DFT results

Task: estimate the HSEsol result for the InIrHf (10-10) surface [P-62m, hexagonal] (8.8 Å film).
Answer: density of states within about 0.2 eV of the Fermi level 0.203 states/eV per atom

Q: What does r²SCAN give for a neutral platinum-site vacancy (site 3 of 3) in Pt3Ba [C2/m, monoclinic] (36-atom cell)?
A: The density of states within about 0.4 eV of the Fermi level is 0.531 states/eV per atom.

Q: What does r²SCAN give for a neutral carbon-site vacancy (next to 6 Ti) in VTi7C4 [R3m, rhombohedral] (24-atom cell)?
A: The density of states within about 0.4 eV of the Fermi level is 0.738 states/eV per atom.

Task: estimate the MS0 result for RhCoV3Nb3 [R3, rhombohedral].
Answer: formation energy -0.20 eV per atom

Q: What does HSE give for a sheet of NiTa2F12 [P-1] (1 layer)?
A: The ionization energy is 10.31 eV.

Task: estimate the HSE result for the PbCa2Br6 (10-10) surface [P-31m, trigonal] (12.6 Å film).
Answer: ionization energy 7.12 eV

Task: estimate the r2SCAN+SOC result for the VHfGe (100) surface [P4/nmm, tetragonal] (7.3 Å film) (remark: doubtful: it includes the strain energy of another functional's geometry).
Answer: surface energy 2.58 J/m²

Task: estimate the optPBE-vdW result for neutral hafnium on the scandium site in HfScLuO5 [Cmc21, orthorhombic] (32-atom cell, from the pure elements) (remark: doubtful: it includes the strain energy of another functional's geometry).
Answer: formation energy 2.24 eV

As measured, undoped AgGaO2 (β, Pna21) has a band gap of 2.1 eV.
Task: estimate the HISS result for S substituting for O (3-fold site) in AgGaO2 [Pna21] (1 in 16).
Answer: computed widest gap near the Fermi level 2.196 eV and computed gap between filled and empty levels 2.196 eV

Task: estimate the HSE result for PtSeTe [C2/m, monoclinic].
Answer: density of states within about 0.4 eV of the Fermi level 0.256 states/eV per atom

Task: estimate the GGA-PBEsol result for Ru3Pd2Ni3Ge8 [Pm].
Answer: density of states within about 0.4 eV of the Fermi level 0.319 states/eV per atom

Q: What does r²SCAN give for a neutral carbon-site vacancy (site 3 of 5) in WNbSi3C5 [P3m1, trigonal] (40-atom cell, from the pure elements)?
A: The formation energy is 3.58 eV.